Simulation summary

## orthorhombic Sr3Ru2Ge7 (space group Cmmm, orthorhombic)
r2SCAN results
absorption of a small sphere in water (400 to 700 nm): 19 μm²/μm³
absorption of a small sphere in water (700 to 1350 nm): 6.4 μm²/μm³

## Pd2Si (space group P4/nmm)
r2SCAN results
absorption of a small sphere in water (400 to 700 nm): 17 μm²/μm³
absorption of a small sphere in water (700 to 1350 nm): 4.3 μm²/μm³

## Cu15Si4 (space group I-43d)
r2SCAN results
absorption of a small sphere in water (400 to 700 nm): 18 μm²/μm³
absorption of a small sphere in water (700 to 1350 nm): 4.7 μm²/μm³

## cubic SmAu2In (space group Fm-3m, cubic)
r2SCAN results
absorption of a small sphere in water (400 to 700 nm): 27 μm²/μm³
absorption of a small sphere in water (700 to 1350 nm): 3.0 μm²/μm³

## tetragonal Ti2Pt2Cu2InAl (space group P-4m2, tetragonal)
r2SCAN results
absorption of a small sphere in water (400 to 700 nm): 13 μm²/μm³
absorption of a small sphere in water (700 to 1350 nm): 3.7 μm²/μm³

## orthorhombic BaAg5Al2 (space group Immm, orthorhombic)
r2SCAN results
absorption of a small sphere in water (400 to 700 nm): 33 μm²/μm³
absorption of a small sphere in water (700 to 1350 nm): 3.1 μm²/μm³

## FeNi4Pt (space group Cmmm)
r2SCAN results
absorption of a small sphere in water (400 to 700 nm): 12 μm²/μm³
absorption of a small sphere in water (700 to 1350 nm): 3.6 μm²/μm³

## tetragonal Ti2CoCu (space group P4/mmm, tetragonal)
r2SCAN results
absorption of a small sphere in water (400 to 700 nm): 12 μm²/μm³
absorption of a small sphere in water (700 to 1350 nm): 7.3 μm²/μm³